We ran optB88-vdW//rev-vdW-DF2 on AlH3(N(CH3)3) adsorbed on Al-terminated Al3Ti(110) precovered with 3.6 N(CH3)2 per nm² (supercell area of 1.4 nm²) (remark: the same calculation in rev-vdW-DF2 missed its lab check on clean surfaces; an adsorbed state may be short-lived; it may split as it lands; it binds differently on the clean surface) and found that its weakening of adsorption relative to the clean surface (positive if weaker) is 0.68 eV.